Computed values

r2SCAN-D4/SMD//B3LYP-D4 predicts that the NH₃-assisted Si(NH₂)₂(OH)-NH₂ + H2O reaction (aqueous Si–N cleavage, silicon nitride cluster model) (extra explicit H2O: 3, etchant: 1 mol/L, pathway: direct, no adduct) (remark: this method missed its lab check) has a Gibbs energy of the reactant complex relative to the separated reactants (25 °C) of 8.0 kJ/mol, a Gibbs energy of the transition state relative to the separated reactants (Si-O forms, Si-N breaks and H transfer, 25 °C) of 48.5 kJ/mol and a Gibbs energy of the product complex relative to the separated reactants (25 °C) of -48.6 kJ/mol.

DFT (r2SCAN) gives an O atom (bonded to 1 In and 2 Ga; 2.44 Å from the defect) at interstitial H (charge -1; as a hydroxyl; nearest metals Ga at 2.3 Å, Ga at 2.5 Å, In at 2.5 Å, Ga at 2.9 Å and In at 3.0 Å) in non-crystalline In-Ga oxide of metal composition In:Ga = 1:2 (remark: such values missed their lab check; a learned potential made the glass; metals trap two of the electrons, and in HSE06 such forms are almost never as stable as charge +1; includes a lasting rearrangement of the glass; the sign means little, as η is near 1) a quadrupole coupling C_Q of ¹⁷O of 3.04 MHz and a field-gradient asymmetry η of 1.

r2SCAN on HSE06 geometries gives Y on Al's site next to a vacancy of N in wurtzite AlN (P63mc) (charge -2, spin 1/2, about Cs symmetry, nucleus: Al with 4 N at 1.86 to 1.90 Å, 5.3 Å from the atom with the most spin, mean of 2 alike) a quadrupole coupling eQVzz/h of ²⁷Al of -3.03 MHz and a net spin on the atom (in its Voronoi cell) of 0.013 electrons.

PBEsol ΔSCF on HSE06 geometries gives a Si atom (bonded to 4 N at 1.77 to 1.91 Å; 3.5 Å from the defect's centre; 1.4 Å into the amorphous Si3N4 from the interface at the N face (000-1) of GaN) at interstitial H (charge +1; 0.2 Å into the amorphous Si3N4 from the interface at the N face (000-1) of GaN) in a stack of Si₃N₄/GaN structure with polar interfaces (remark: atoms' shifts narrowly missed their lab check; one small model of the interface; the frozen core made Si's shifts 12% too large in test molecules) a core-level Si 2p binding-energy shift (relative to the mean line inside the amorphous Si3N4 without the defect) of 1.06 eV, an initial-state part of the Si 2p shift (relative to the mean line inside the amorphous Si3N4 without the defect) of 1.28 eV and a final-state (screening) part of the Si 2p shift (relative to the mean line inside the amorphous Si3N4 without the defect) of -0.22 eV.

RPBE+D4 predicts that Ru at the coincidence interface of Cu(111) with two sheets of 2H-MoS2 (one solute atom per 1.04 nm², with MoS₂ strained -0.2% and -0.2% to fit a 19:12 surface-cell match at 6.6° rotation) (remark: the same calculation in r2SCAN missed its lab check; an idealized interface, with no sites tried inside the MoS2) has a Rice-Wang change in the work of separation per solute atom (negative if embrittling) (solute on the Cu fracture surface) of 0.83 eV.

ωB97M-V/SMD//B3LYP-D4 predicts that the aqueous cleavage of the Si-O bond of Si(OH)2-O in the ring Si(OH)2O(SiH2O)2 (a cluster model of strained SiO2) by water (helped by H3PO4) (3 further explicit waters, etchant at 1 mol/L, associative path) (remark: this method missed its lab check) has a Gibbs energy of the reactant complex relative to the separated reactants (25 °C) of 19.3 kJ/mol and a Gibbs energy of the first intermediate relative to the separated reactants (adduct, 25 °C) of 53.5 kJ/mol.

r2SCAN+rVV10 predicts that a Si dangling bond (backed by two Ge and one O) near the interface of HfO2/SiO2 on Si0.75Ge0.25(001) strained to Si (0.4 Å into the Si0.75Ge0.25 from interface 4, the lower (001) face of Si0.75Ge0.25 against SiO2, total charge 0, reaction: Si-H + H2S → Si-SH + H2) (remark: one path at one site in one model; not checked against measurements) has a forward barrier of 1.51 eV.

hybrid DFT (HSE06) predicts that N on Si's site with added H near the interface of pseudomorphic Si0.75Ge0.25 on Si(001) (Si side of interface 1, d = 0.3 Å) (remark: one site in one model; shallow levels aren't counted) has a stable charge across the gap of Si0.75Ge0.25 of 0.00 e.

r2SCAN+rVV10 predicts that interstitial W in Bi3SbTe6 (R-3m) (an ordered alloy) (remark: the spin is unsure; a lower state may be missing) has a unpaired electrons (charge +3) of 3, a unpaired electrons (charge +2) of 2, a local moment on the W atom (charge +3, in its PAW sphere) of 2.23 μB and a local moment on the W atom (charge +2, in its PAW sphere) of 1.53 μB.

HSE06-D3(BJ)//r2SCAN+rVV10 with a CCSD(T) cluster correction gives the etch step (*Si)3Si(OH) + HCl(g) → (*Si)2SiCl(OH) + *SiH (HCl breaking the Si-Si back bond) on OH-passivated Si(111) with one OH per outermost Si atom (lateral cell size: 1.15 nm²) (remark: not checked against measurements; a proton is already shared or passed in the adsorbed state) an adsorption energy before reaction (negative if bound) of -0.31 eV.

PBEsol ΔSCF on r2SCAN+rVV10 geometries gives a C atom (bonded to 3 H and C; one of 2 alike) of intact adsorbed acetylacetone (enol) on Ir(111) with one fcc-bound O atom per four top-layer Ir atoms (2×2 periodicity) (θ = 0.98 nm⁻²) (remark: not checked against measurements; a bond of the surface opens) a core-level C 1s binding-energy shift (relative to C bonded to 3 H and C in gaseous Hacac, a mean over 2 such atoms, after adding the adsorbate-free surface's work function) of -1.10 eV.

PBEsol on HSE06 geometries gives an In substitutional complexed with the vacancy in germanium (Ge) (at the measured lattice, charge 0, spin 1/2, about C2h symmetry, nucleus: Ge with 4 Ge at 2.45 to 2.48 Å, 4.16 Å from the atom with the most spin, mean of 2 alike) (remark: probably depends on the cell's size; sensitive to the k-mesh) a net spin on the atom (in its Voronoi cell) of 0.013 electrons.

ωB97M-V//r2SCAN+rVV10 predicts that iPrOH adsorbed on fluorinated anatase TiO2(101), with 5.2 terminal F and 5.2 bridging F per nm² (non-dissociative adsorption, θ = 0.86 nm⁻²) (remark: not checked against measurements) has an adsorption energy (negative if bound) of -0.67 eV.

optB88-vdW//rev-vdW-DF2 gives the step (CH₃)₂NNH₂* → CH₃N(CH₂)NH₂* + H* on DMPD-precovered Ru(0001) (1.3 DMPD/nm²) (1.59 nm² cell, dmpd: 2,4-dimethylpentadienyl) (remark: the same calculation in rev-vdW-DF2 missed its lab check on clean surfaces' barriers; the clean surface's cell may differ in width) an energy of the transition state less that on the clean surface, both relative to the gas of 0.33 eV.

DFT (r2SCAN) predicts that GaAlAs₂ (space group P-4m2) in which Si replaces 3.12% of the Al atoms (3.4×10²⁰ cm⁻³) (ordered alloy phase, periodic dopants in the neutral charge state, undoped r2SCAN lattice vectors, spin-orbit effects omitted) (remark: not checked against measurements) has a Fermi level above the conduction band edge (undoped host with as many electrons in rigid bands) of 0.357 eV and a density of states at the Fermi level (undoped host with as many electrons in rigid bands) of 3.3e+21 per eV per cm³.

r2SCAN+rVV10 gives the reaction O-SiMe3* + Ti(OiPr)4 → O-Ti(OiPr)3* + SiMe3(OiPr) (inhibitor's displacement; following O-H* + SiMe3(NMe2) → O-SiMe3* + HNMe2; the grafted Si is bonded to one O of the surface) on α-cristobalite SiO₂(101) with 4.9 Q3 silanols (single Si-OH) per nm² (1.63 nm² simulation cell) (remark: not checked against measurements) an adsorption energy before reaction (negative if bound) of -1.46 eV, a reaction energy (from the separated reactants to the separated products) of -0.51 eV, a reaction energy (from the separated reactants to the separated products, at the best site found) of -0.73 eV, a reaction energy (from the separated reactants to the adsorbed products, before desorption) of -0.86 eV and a desorption energy of the gaseous product of 0.35 eV.

ωB97M-V/SMD//B3LYP-D4 predicts that aq. H₂O₂ oxidation of Zn(OH)(H₂O)₂-SH (Zn-S bond, ZnS cluster model) (stepwise oxidative pathway, 1 M etchant, 3 added explicit waters) (remark: this method missed its lab check; probably too high, as this functional overestimates saddles with a long O-O bond; the metal has fewer neighbors than in many solids, so may react far more easily than its film; the metal may hold too few waters; ωB97M-V's barriers on metals are below measured ones) has a gas-phase electronic part of the Gibbs energy barrier at 25 °C of 137.6 kJ/mol, a continuum solvation part of the Gibbs energy barrier at 25 °C of 0.4 kJ/mol, a zero-point part of the Gibbs energy barrier at 25 °C of -11.9 kJ/mol, a thermal enthalpy part of the Gibbs energy barrier at 25 °C of 0.8 kJ/mol and an entropic (-TΔS) part of the Gibbs energy barrier at 25 °C of -0.7 kJ/mol.

DFT (r2SCAN) predicts that Ag on Zn's site in MgZn3Se4 (P-43m) (an ordered alloy) has a distance from the Ag atom to its nearest neighbour, Se (charge 0) of 2.57 Å, a displacement of the Ag atom from the lattice site (charge 0) of 0.01 Å, a distance from the Ag atom to its nearest neighbour, Se (charge -1) of 2.62 Å and a displacement of the Ag atom from the lattice site (charge -1) of 0.00 Å.

r2SCAN+rVV10 gives an MFM capacitor at V = 0 (film: Pca21 Hf₀.₅Zr₀.₅O₂ (001), both electrodes: TiN (111) with Ti termination) (8 cation planes thick, ordered alloy, rock-salt TiN strained to fit the film, abrupt single-domain model, polarization counted from cubic fluorite, with 1/2 H added for each outermost cation at its top interface, polarized away from the top interface, planes counted from the interface that the polarization points away from) (remark: not checked against measurements; the film became distorted at an interface) a density of states at the Fermi level in cation plane 1 of 0.27 per eV per cation, a density of states at the Fermi level in cation plane 2 of 0.021 per eV per cation, a density of states at the Fermi level in cation plane 3 of 0.0019 per eV per cation, a density of states at the Fermi level in cation plane 4 of 0.00034 per eV per cation, a density of states at the Fermi level in cation plane 5 of 0.0011 per eV per cation and a density of states at the Fermi level in cation plane 6 of 0.014 per eV per cation.

DFT (r2SCAN) gives an H atom (neighbours Zn at 1.60 Å (which has 3 O), Zn at 1.82 Å (4 O); nearest O at 2.43 and 2.67 Å) at interstitial H (charge -1; as H on metal; nearest metals Zn at 1.6 Å, Zn at 1.8 Å, Ga at 2.9 Å, Zn at 3.2 Å and Zn at 3.3 Å) in non-crystalline Ga-Zn oxide of metal composition Ga:Zn = 1:1 (remark: such values missed their lab check, which had only other elements; a learned potential made the glass; usually not the lowest form at this charge) a quadrupole coupling C_Q of ²H of 0.048 MHz and a field-gradient asymmetry η of 0.68.

HSE06 on r2SCAN geometries gives an added Ir atom in a-AlN (defect charge 0, energetically preferred site of each cell, arithmetic mean over cells) (remark: not checked against measurements; a learned potential made the glass) a solution energy (against a free Ir atom) of -4.34 eV.

RPBE//rev-vdW-DF2 gives H₂ on Al-terminated Al₃Ta(110) with 21.5 H atoms per nm² preadsorbed (periodic surface cell of 1.4 square nanometres) (remark: the same calculation in rev-vdW-DF2 missed its lab check on clean surfaces; the layer is metastable) an adsorption energy (negative if bound) of 0.02 eV and a change in adsorption energy from the clean surface (positive if weaker) of 0.01 eV.

rev-vdW-DF2 predicts that H_Si in TiSi(210) (Si/Ti-terminated, site depth 0.7 Å) (axes b < c < a, H sits at the side of the vacancy, whose formation is included) has a height of H above the clean surface's top atoms of 0.02 Å, a displacement of H from the lattice site of 1.27 Å, a distance from H to the nearest Ti of 1.87 Å, a Bader charge of H of -0.59 e and a largest displacement of a host atom of 0.13 Å.

RPBE//rev-vdW-DF2 gives the reaction N2H4* → 2 NH2* on Rh(111) precovered with 1.3 hfac per nm² (1.57 nm² cell, hfac: hexafluoroacetylacetonate) (remark: not checked against measurements) a reaction energy (each species adsorbed separately) of -0.96 eV.